Cs3 Ni1 O6 [P-1]; r2SCAN+U; calculated band gap 0.73 eV
Mn2 N4 W1 [Fd-3m]; DFT (r2SCAN); net magnetic moment 1.12 μB/atom
F7 K1 Ti2 [I4/mmm]; r2SCAN+U; volume 12.7 Å³/atom
Co3 Mg2 Ni1 [P63/mmc]; DFT (r2SCAN); density 6.01 g/cm³; energy above competing phases 47 meV/atom; cohesive energy 3.72 eV/atom; states at Fermi level 0.62 per eV per atom
IrPSe [P213], start: r²SCAN; G₀W₀@r2SCAN; least direct gap by G0W0 from r2SCAN 2.72 eV; excess of the least direct gap over the band gap by G0W0 from r2SCAN 0.64 eV
Cl1 Pt4 Sb2 Te2 [P2/m]; DFT (r2SCAN); net magnetic moment 0.00 μB/atom
Co2 P1 Si1 W2 [Cmcm]; DFT (r2SCAN); formation energy -0.24 eV/atom
KNaV2O6 [C2]; r2SCAN+U; density 2.80 g/cm³
Al2 H1 Mn2 Ni4 [P4mm]; DFT (r2SCAN); density 6.77 g/cm³; cohesive energy 4.21 eV/atom; states at Fermi level 0.244 per eV per atom
Rh2ZrIn [Fm-3m]; DFT (r2SCAN); volume 16.9 Å³/atom
Al2 Ca1 Ce1 Ni4 [P-6m2]; DFT (r2SCAN); net magnetic moment 0.00 μB/atom
RaO [P63/mmc]; DFT (r2SCAN); formation energy -2.52 eV/atom